DFT results

tetragonal NiSiGe (#129), (1,1) superlattice by LDA → calculated band gap 0.00 eV
tetragonal ordered PbSe0.5S0.5 (#123), (1,1) superlattice by GAM → mean atomic volume 30.6 Å^3/atom
orthorhombic LaYIr2Zn (#47), (1,1) superlattice by r2SCAN → crystallographic density Dx 10.71 g/cm³, nearest-neighbor distance averaged over all atoms 2.755 Å, unit-cell parameter a 4.212 Å, b-axis length 5.898 Å, c 8.456 Å, mean nearest-neighbour (NN) distance of lanthanum for a coordination number of 15 3.327 Å
AgHgAl2O4 (P-6m2) by rSCAN → calculated band gap 0.00 eV
trigonal ordered Ta0.5Nb0.5Te2 (#156), (4,4) superlattice by HSE06+D3(BJ) → density of states within about 0.4 eV of the Fermi energy 0.618 states/eV per atom
trigonal Co2PdNi3 (#156) by EAM (force field) → B0 170 GPa
tetragonal FeRuSi4 (#123), (1,1) superlattice by HSE06 (remark: doubtful: it includes the strain energy of another functional's geometry) → formation energy -0.25 eV/atom
orthorhombic Fe2SiSe (#63) by r2SCAN → crystallographic density Dx 6.201 g/cm³, nearest-neighbor distance averaged over all atoms 2.353 Å, unit-cell parameter a 3.012 Å, b-axis length 20.92 Å, c 3.719 Å, mean nearest-neighbour (NN) distance of iron for a coordination number of 6 2.472 Å